Calculated properties

Q: What does r2SCAN+rVV10 give for KGaHfCl6 (P-31c, trigonal)?
A: The field gradient Vzz (Cl) is 7.22 ×10²¹ V/m², the field gradient's asymmetry (Cl) is 0.43, the quadrupole coupling size (Cl) is 14.3 MHz and the highest NQR line (Cl) is 7.35 MHz.

Q: What does r2SCAN give for MnAu6Al (I4/mmm, tetragonal)?
A: The elastic constant (C11) is 200 GPa, the elastic constant (C12) is 84.3 GPa, the elastic constant (C13) is 143 GPa, the elastic constant (C33) is 150 GPa, the elastic constant (C44) is 52.6 GPa and the elastic constant (C66) is 3.9 GPa.

Q: What does r2SCAN+rVV10 give for C8H7BrO2Ru (P-1, triclinic)?
A: The electron mass (at 4° from [110]) is 1.2 m_e and the electron mass (at 10° from [1−10]) is 9.8 m_e.

Q: What does r2SCAN give for Sc3Pd5 (Cmmm, orthorhombic)?
A: The colour CIELAB (L*) is 75, the colour CIELAB (a*) is -1, the colour CIELAB (b*) is 4 and the colour CIELAB (C*) is 4.